When a sheet of As2S2Se (P21/c) (1 layer) is calculated with HISS, the CBM effective mass is 0.69 m_0.

When an isolated sheet of monoclinic gallium telluride (2 ML) is calculated with DFT-LDA, the CBM effective mass is 0.25 m_0.

When Cd3Zn2SeTe2S2 (Pm) is calculated with GGA-PBEsol, the CBM effective mass is 0.08 m_0.

We ran vdW-DF-cx on an isolated sheet of monoclinic Br6 In1 Rh1 (C2) (thickness 1 layer) and found that its CBM effective mass is 2.56 m_0.

When monoclinic Al4 As3 Sb1 (Pm) is calculated with r²SCAN, the CBM effective mass is 0.16 m_0.

We ran GGA-PBEsol on cubic Li1 Ru1 Si1 Ta1 (F4̄3m) and found that its CBM effective mass is 0.34 m_0.

We ran HLE16 on orthorhombic Ag1 Br4 H2 Rb1 (I222) and found that its CBM effective mass is 0.57 m_0.

We ran HSE on hexagonal C1 F1 Fr1 O3 Pb1 (P6̄m2) and found that its CBM effective mass is 0.52 m_0.

When trigonal As2 Cs1 Na2 Rb3 (P3m1) is calculated with GGA-PBEsol (remark: doubtful: the gap is so narrow that the bands may be inverted), the CBM effective mass is 0.10 m_0.

When tetragonal Ba1 Ca1 O4 Sr2 (P4/mmm) is calculated with GGA-PBEsol, the CBM effective mass is 0.52 m_0.

When Sc2InAlN4 (P4/mmm) is calculated with r²SCAN+D3(BJ)-ATM, the CBM effective mass is 0.34 m_0.

When triclinic Ba2 Cd2 O16 S1 Se3 (P1) is calculated with r²SCAN, the CBM effective mass is 0.52 m_0.